{"formula": "wet chemical oxidation of the Si-Ge bond in SiGe (cluster model SiH₂(GeH₃)-GeH₃) by aqueous H₂O₂", "case": "explicit solvation by 3 extra waters, 1 molar etchant, oxidation in more than one elementary step", "xc": "PBE0-D3(BJ)/SMD//B3LYP-D4", "remark": "this method missed its lab check; the change with temperature is unreliable; ωB97M-V's barriers for Ge and SiGe are far above those from measured etch rates", "log10 of the Eyring rate per bond in s⁻¹ (80 °C, 1 mol/L of etchant)": -5.7}
{"formula": "wet-etch step in which aqueous NH₂OH, reacting through its O, breaks the W-O bond of WO₂(OH)-OWO₂OH (cluster model for WO₃)", "case": "3 extra explicit H2O, [etchant] = 1 M, incoming ligand coordinates to the metal first", "xc": "PBE0-D3(BJ)/SMD//B3LYP-D4", "remark": "this method missed its lab check; the change with temperature is unreliable; rough, as its top isn't a saddle; B3LYP-D4 and ωB97M-V disagree, so the saddle may be misplaced; the metal has fewer neighbors than in many solids, so may react far more easily than its film; the metal may hold too few waters; ωB97M-V's barriers on metals are below measured ones; forms with a further bridge, which can be much lower, were left out", "log10 of the Eyring rate per bond in s⁻¹ (80 °C, 1 mol/L of etchant)": 4.7}
{"formula": "aqueous cleavage of the Si-Si bond of Si(OSiH3)(SiH3)(OH)-SiH3 (a cluster model of silicon with oxygen) by F⁻", "case": "1 M etchant, 3 more waters treated explicitly, associative channel", "xc": "LC-ωPBE-D3(BJ)/SMD//B3LYP-D4", "remark": "this method missed its lab check; the change with temperature is unreliable", "log10 of the Eyring rate per bond in s⁻¹ (80 °C, 1 mol/L of etchant)": 1.7}
{"formula": "aqueous cleavage of the Al-N bond of [Al(OH)3-NH2]⁻ (a cluster model of AlN in an alkali) by F⁻", "case": "3 extra explicit H2O, [etchant] = 1 M, incoming ligand coordinates to the metal first", "xc": "ωB97M-V/C-PCM//B3LYP-D4", "remark": "this method missed its lab check; the change with temperature is unreliable; continuum solvation is poor at so high a charge; the metal has fewer neighbors than in many solids, so may react far more easily than its film; the metal may hold too few waters; ωB97M-V's barriers on metals are below measured ones", "log10 of the Eyring rate per bond in s⁻¹ (80 °C, 1 mol/L of etchant)": 3.9}
{"formula": "H₂O₂-induced Ge–Ge bond oxidation in a Ge(GeH₃)F₂-GeH₃ cluster modeling elemental Ge under aqueous conditions", "case": "explicit solvation by 3 extra waters, 1 molar etchant, oxidation in more than one elementary step", "xc": "PBE0-D3(BJ)/SMD//B3LYP-D4", "remark": "this method missed its lab check; the change with temperature is unreliable; ωB97M-V's barriers for Ge and SiGe are far above those from measured etch rates", "log10 of the Eyring rate per bond in s⁻¹ (80 °C, 1 mol/L of etchant)": -4.5}
{"formula": "breaking of the Si-O bond in a cluster model of SiO₂, Si(OH)₃-OSiH₃, on reaction with F⁻ in the aqueous phase", "case": "no further explicit waters, etchant at 1 mol/L, associative path", "xc": "LC-ωPBE-D3(BJ)/SMD//B3LYP-D4", "remark": "this method missed its lab check; the change with temperature is unreliable; with so few waters the separated reactants lie too high, so the etchant seems too reactive", "log10 of the Eyring rate per bond in s⁻¹ (80 °C, 1 mol/L of etchant)": 6.0}
{"formula": "OH⁻-induced splitting of the Ge–N bond in the oxidized germanium nitride surface model Ge(OH)₃-NHGe(OH)₃ under aqueous conditions", "case": "1 M etchant, 3 more waters treated explicitly, associative channel", "xc": "ωB97M-V/C-PCM//B3LYP-D4", "remark": "this method missed its lab check; the change with temperature is unreliable", "log10 of the Eyring rate per bond in s⁻¹ (80 °C, 1 mol/L of etchant)": 8.5}
{"formula": "the aqueous cleavage of the Si-N bond of Si(NH2)2-NH in the ring Si(NH2)2NH(SiH2NH) (a cluster model of silicon nitride) by water", "case": "3 further explicit waters, in pure water, associative path", "xc": "LC-ωPBE-D3(BJ)/SMD//B3LYP-D4", "remark": "this method missed its lab check; the change with temperature is unreliable; ωB97M-V's Si-N barriers are far below those from measured etch rates", "log10 of the Eyring rate per bond in s⁻¹ (80 °C, in pure water)": 1.2, "log10 of the Eyring rate per bond in s⁻¹ (160 °C, in pure water)": 1.9}
{"formula": "aqueous cleavage of the Si-O bond of Si(OH)2-O in the ring Si(OH)2O(SiH2O)4 (a cluster model of SiO2) by water", "case": "associative mechanism, in pure water, 3 extra water molecules treated explicitly", "xc": "PBE0-D3(BJ)/SMD//B3LYP-D4", "remark": "this method missed its lab check; the change with temperature is unreliable", "log10 of the Eyring rate per bond in s⁻¹ (80 °C, in pure water)": -0.2, "log10 of the Eyring rate per bond in s⁻¹ (160 °C, in pure water)": 0.3}
{"formula": "breaking of the Si-O bond in a cluster model of SiO₂, SiF₃-OSiH₃, on reaction with F⁻ in the aqueous phase", "case": "1 M etchant, 3 more waters treated explicitly, associative channel", "xc": "PBE0-D3(BJ)/SMD//B3LYP-D4", "remark": "this method missed its lab check; the change with temperature is unreliable; rough, as its top isn't a saddle", "log10 of the Eyring rate per bond in s⁻¹ (80 °C, 1 mol/L of etchant)": 3.8}
{"formula": "H₂O₂-mediated oxidation of the silicon model compound Si(SiH₃)₃–H at the Si–H bond in aqueous solution", "case": "explicit solvation by 3 extra waters, 1 molar etchant, oxidation in more than one elementary step", "xc": "PBE0-D3(BJ)/SMD//B3LYP-D4", "remark": "this method missed its lab check; the change with temperature is unreliable", "log10 of the Eyring rate per bond in s⁻¹ (80 °C, 1 mol/L of etchant)": -9.3}
{"formula": "the aqueous cleavage of the Si-O bond of Si(CH3)3-OSiH3 (a cluster model of a low-k organosilicate) by HF with H3PO4", "case": "3 further explicit waters, etchant at 1 mol/L, its parts already together, direct path with no adduct", "xc": "LC-ωPBE-D3(BJ)/SMD//B3LYP-D4", "remark": "this method missed its lab check; the change with temperature is unreliable", "log10 of the Eyring rate per bond in s⁻¹ (80 °C, 1 mol/L of preassociated etchant)": -3.5, "log10 of the Eyring rate per bond in s⁻¹ (160 °C, 1 mol/L of preassociated etchant)": -2.4}
{"formula": "aqueous cleavage of the Ti-N bond of Ti(OOH)(OH)2-NHTi(OH)3 (a cluster model of titanium nitride in peroxide) by H2O2 (keeping its O-O bond)", "case": "3 extra explicit H2O, [etchant] = 1 M, incoming ligand coordinates to the metal first", "xc": "ωB97M-V/C-PCM//B3LYP-D4", "remark": "this method missed its lab check; the change with temperature is unreliable; the metal has fewer neighbors than in many solids, so may react far more easily than its film; the metal may hold too few waters; ωB97M-V's barriers on metals are below measured ones; forms with a further bridge, which can be much lower, were left out", "log10 of the Eyring rate per bond in s⁻¹ (80 °C, 1 mol/L of etchant)": 2.8}
{"formula": "the aqueous cleavage of the Si-Si bond of Si(SiH3)2(OH)-SiH3 (a cluster model of silicon) by water", "case": "6 further explicit waters, in pure water, associative path", "xc": "LC-ωPBE-D3(BJ)/SMD//B3LYP-D4", "remark": "this method missed its lab check; the change with temperature is unreliable", "log10 of the Eyring rate per bond in s⁻¹ (80 °C, in pure water)": -4.2, "log10 of the Eyring rate per bond in s⁻¹ (160 °C, in pure water)": -3.0}
{"formula": "Ge(OH)₃-GeH₃ + HO₂⁻ reaction (aqueous Ge-Ge oxidation, cluster model of Ge)", "case": "explicit solvation by 3 extra waters, 1 molar etchant, oxidation in more than one elementary step", "xc": "r2SCAN-D4/SMD//B3LYP-D4", "remark": "this method missed its lab check; the change with temperature is unreliable; ωB97M-V's barriers for Ge and SiGe are far above those from measured etch rates", "log10 of the Eyring rate per bond in s⁻¹ (80 °C, 1 mol/L of etchant)": 7.9}
{"formula": "aqueous cleavage of the B-N bond of B(OH)2-NHB(NH2)2 (a cluster model of boron nitride) by F⁻", "case": "1 M etchant, 3 more waters treated explicitly, associative channel", "xc": "PBE0-D3(BJ)/SMD//B3LYP-D4", "remark": "this method missed its lab check; the change with temperature is unreliable", "log10 of the Eyring rate per bond in s⁻¹ (80 °C, 1 mol/L of etchant)": 0.3}
{"formula": "the aqueous cleavage of the Al-O bond of Al(OH)2(H2O)-OAl(OH)2(H2O) (a cluster model of Al2O3) by water", "case": "3 further explicit waters, in pure water, hydrolysis", "xc": "LC-ωPBE-D3(BJ)/SMD//B3LYP-D4", "remark": "this method missed its lab check; the change with temperature is unreliable; the metal has fewer neighbors than in many solids, so may react far more easily than its film; the metal may hold too few waters; ωB97M-V's barriers on metals are below measured ones; forms with a further bridge, which can be much lower, were left out", "log10 of the Eyring rate per bond in s⁻¹ (80 °C, in pure water)": 7.4, "log10 of the Eyring rate per bond in s⁻¹ (160 °C, in pure water)": 6.5}
{"formula": "the aqueous cleavage of the Si-Si bond of Si(SiH3)(OH)2-SiH3 (a cluster model of silicon) by water (helped by H3PO4)", "case": "3 further explicit waters, etchant at 1 mol/L, direct path with no adduct", "xc": "ωB97M-V/C-PCM//B3LYP-D4", "remark": "this method missed its lab check; the change with temperature is unreliable", "log10 of the Eyring rate per bond in s⁻¹ (80 °C, 1 mol/L of etchant)": -3.7, "log10 of the Eyring rate per bond in s⁻¹ (160 °C, 1 mol/L of etchant)": -2.6}
{"formula": "the aqueous oxidation of the Si-Si bond of SiH2(SiH3)-SiH3 (a cluster model of silicon) by H2O2 with H3O⁺", "case": "3 further explicit waters, etchant at 1 mol/L, its parts already together, one-step oxidation", "xc": "PBE0-D3(BJ)/SMD//B3LYP-D4", "remark": "this method missed its lab check; the change with temperature is unreliable", "log10 of the Eyring rate per bond in s⁻¹ (80 °C, 1 mol/L of preassociated etchant)": -5.9}
{"formula": "cleavage of the Si-N bond in SiF₃-NHSiH₃ (a Si3N4 model cluster) by aqueous F⁻", "case": "1 M etchant, 3 more waters treated explicitly, associative channel", "xc": "PBE0-D3(BJ)/SMD//B3LYP-D4", "remark": "this method missed its lab check; the change with temperature is unreliable; ωB97M-V's Si-N barriers are far below those from measured etch rates", "log10 of the Eyring rate per bond in s⁻¹ (80 °C, 1 mol/L of etchant)": 5.8}
{"formula": "HF₂⁻-induced splitting of Si(OSiH₃)(OH)F-OSiH₃ (SiO₂ model cluster) at its Si–O bond under aqueous conditions", "case": "1 M etchant, 3 more waters treated explicitly, associative channel", "xc": "PBE0-D3(BJ)/SMD//B3LYP-D4", "remark": "this method missed its lab check; the change with temperature is unreliable", "log10 of the Eyring rate per bond in s⁻¹ (80 °C, 1 mol/L of etchant)": 3.8}
{"formula": "aqueous-phase Ge-H cleavage reaction between HF and the GeH(SiH₃)F-H cluster representing SiGe", "case": "1 M etchant, 3 more waters treated explicitly, associative channel", "xc": "LC-ωPBE-D3(BJ)/SMD//B3LYP-D4", "remark": "this method missed its lab check; the change with temperature is unreliable; ωB97M-V's barriers for Ge and SiGe are far above those from measured etch rates", "log10 of the Eyring rate per bond in s⁻¹ (80 °C, 1 mol/L of etchant)": -7.5}
{"formula": "the aqueous cleavage of the Al-N bond of Al(OH)2(H2O)-NHAl(OH)2(H2O) (a cluster model of AlN) by H2O2 (keeping its O-O bond)", "case": "3 further explicit waters, etchant at 1 mol/L, a path on which the metal first binds the new group", "xc": "DLPNO-CCSD(T)/CBS//B3LYP-D4 plus ωB97M-V/SMD solvation", "remark": "this method missed its lab check; the change with temperature is unreliable; the metal has fewer neighbors than in many solids, so may react far more easily than its film; the metal may hold too few waters; ωB97M-V's barriers on metals are below measured ones; forms with a further bridge, which can be much lower, were left out", "log10 of the Eyring rate per bond in s⁻¹ (80 °C, 1 mol/L of etchant)": 1.9}
{"formula": "aqueous cleavage of the In-O bond of In(OH)2(H2O)-OGa(OH)2(H2O) (a cluster model of an oxide of In, Ga, Zn or Sn, such as IGZO or ITO) by H2O2 (keeping its O-O bond)", "case": "3 extra explicit H2O, [etchant] = 1 M, incoming ligand coordinates to the metal first", "xc": "PBE0-D3(BJ)/SMD//B3LYP-D4", "remark": "this method missed its lab check; the change with temperature is unreliable; the metal has fewer neighbors than in many solids, so may react far more easily than its film; the metal may hold too few waters; ωB97M-V's barriers on metals are below measured ones; forms with a further bridge, which can be much lower, were left out", "log10 of the Eyring rate per bond in s⁻¹ (80 °C, 1 mol/L of etchant)": 6.8}
{"formula": "aqueous cleavage of the Si-Si bond of SiH2(OH)-SiH2BH3⁻ (a cluster model of boron-doped silicon) by HF", "case": "1 M etchant, 3 more waters treated explicitly, associative channel", "xc": "ωB97M-V/C-PCM//B3LYP-D4", "remark": "this method missed its lab check; the change with temperature is unreliable", "log10 of the Eyring rate per bond in s⁻¹ (80 °C, 1 mol/L of etchant)": -9.4}
{"formula": "aqueous Si-O scission with H₃PO₄ as the etching species (Si(OSiH₃)₂(OH)-OH cluster for SiO₂)", "case": "1 M etchant, 3 more waters treated explicitly, associative channel", "xc": "r2SCAN-D4/SMD//B3LYP-D4", "remark": "this method missed its lab check; the change with temperature is unreliable", "log10 of the Eyring rate per bond in s⁻¹ (80 °C, 1 mol/L of etchant)": 2.1, "log10 of the Eyring rate per bond in s⁻¹ (160 °C, 1 mol/L of etchant)": 2.1}
{"formula": "Si-Si scission by H2O(l) (Si model cluster: Si(SiH₃)(OH)₂-SiH₃)", "case": "pure water, 3 explicit water molecules added, direct reaction, no adduct formed", "xc": "ωB97M-V/C-PCM//B3LYP-D4", "remark": "this method missed its lab check; the change with temperature is unreliable", "log10 of the Eyring rate per bond in s⁻¹ (80 °C, in pure water)": -2.4, "log10 of the Eyring rate per bond in s⁻¹ (160 °C, in pure water)": -1.2}
{"formula": "OH⁻-induced splitting of GeH₂(OH)-SnH₃ (GeSn model cluster) at its Ge–Sn bond under aqueous conditions", "case": "reactants plus 3 explicit H2O, etchant conc. 1 M, direct non-adduct route", "xc": "PBE0-D3(BJ)/SMD//B3LYP-D4", "remark": "this method missed its lab check; the change with temperature is unreliable", "log10 of the Eyring rate per bond in s⁻¹ (80 °C, 1 mol/L of etchant)": -0.1}
{"formula": "the aqueous cleavage of the Y-O bond of Y(OH)2(H2O)-OY(OH)2(H2O) (a cluster model of Y2O3) by F⁻", "case": "3 further explicit waters, etchant at 1 mol/L, a path on which the metal first binds the new group", "xc": "LC-ωPBE-D3(BJ)/SMD//B3LYP-D4", "remark": "this method missed its lab check; the change with temperature is unreliable; the metal has fewer neighbors than in many solids, so may react far more easily than its film; the metal may hold too few waters; ωB97M-V's barriers on metals are below measured ones; forms with a further bridge, which can be much lower, were left out", "log10 of the Eyring rate per bond in s⁻¹ (80 °C, 1 mol/L of etchant)": 2.5}
{"formula": "Si–N bond rupture in the Si(OSiH₃)₃-NHSiH₃ cluster model of silicon oxynitride on acid hydrolysis by H₃O⁺ in aqueous medium", "case": "1 M etchant, 3 more waters treated explicitly, associative channel", "xc": "LC-ωPBE-D3(BJ)/SMD//B3LYP-D4", "remark": "this method missed its lab check; the change with temperature is unreliable; ωB97M-V's Si-N barriers are far below those from measured etch rates", "log10 of the Eyring rate per bond in s⁻¹ (80 °C, 1 mol/L of etchant)": 3.2, "log10 of the Eyring rate per bond in s⁻¹ (160 °C, 1 mol/L of etchant)": 3.1}
{"formula": "the aqueous cleavage of the Si-C bond of Si(OH)3-CH2OH (a cluster model of a low-k film, as made or after a plasma) by F⁻", "case": "3 further explicit waters, etchant at 1 mol/L, associative path", "xc": "LC-ωPBE-D3(BJ)/SMD//B3LYP-D4", "remark": "this method missed its lab check; the change with temperature is unreliable", "log10 of the Eyring rate per bond in s⁻¹ (80 °C, 1 mol/L of etchant)": -12.3}
{"formula": "aqueous oxidation of the Ge-Si bond of GeH-Si at a corner of a ten-atom cage cut from silicon and capped with H, as on a (111) face, with Si elsewhere (a cluster model of SiGe) by H2O2", "case": "explicit solvation by 3 extra waters, 1 molar etchant, oxidation in more than one elementary step", "xc": "r2SCAN-D4/SMD//B3LYP-D4", "remark": "this method missed its lab check; the change with temperature is unreliable; ωB97M-V's barriers for Ge and SiGe are far above those from measured etch rates", "log10 of the Eyring rate per bond in s⁻¹ (80 °C, 1 mol/L of etchant)": -0.7}